Calculated properties

compound, space group, method, result, experiment
monoclinic AcThB2C2, No. 10, r²SCAN, formation energy -0.41 eV/atom, -
orthorhombic CuPdO2, No. 47, r²SCAN, formation energy -0.66 eV/atom, -
cubic SrLu2O4, No. 227, r²SCAN, density 7.51 g/cm³; energy above competing phases 39 meV/atom; cohesive energy 6.71 eV/atom, -
CsCl-type BaTe, -, r2SCAN+rVV10, density 5.89 g/cm³; cohesive energy 4.34 eV/atom, BaTe (Fm-3m): cohesive energy 3.66 eV per atom (heats of formation); BaTe (phase not stated): density 5.13 g/cm³ (cubic)
tetragonal BaCoRuAs2, No. 119, r2SCAN+rVV10, density 7.35 g/cm³; energy above competing phases 13 meV/atom; cohesive energy 4.72 eV/atom; states at Fermi level 0.44 per eV per atom, -
silicon doped with gallium to 8×10¹⁵ cm⁻³ under a strain of +0.35%, -, VASP (PBEsol), binding energy 42.4 meV; rms radius 2.56 nm; freeze-out temperature 105 K, -
monoclinic BaPTe3, No. 14, "PBEsol, on the structure from r2SCAN+rVV10, of the electrons alone, at long wavelengths", refractive index in PBEsol 3.151; birefringence in PBEsol 0.140, -
monoclinic MgPt8Ag, No. 12, PBE, formation energy -0.25 eV/atom, -
"SiHMe2(NHiPr), 150 °C", -, B3LYP-D3(BJ), reaction energy on oxide -0.74 eV, -
"TiN: the TiN(001) surface with 1 O and 2 H added, and 1 Ti removed, structure e525e0", -, our DFT code (PBEsol), energy from the start -0.36 eV, -
orthorhombic Th2Zn3Sb3N2, No. 44, r²SCAN, formation energy -0.91 eV/atom, -
"MgO: MgO with 2 B, 1 C and 1 O added, and 2 Mg removed, in charge state +1, structure 2100f3", -, our DFT code (PBEsol), energy from the start -3.69 eV, -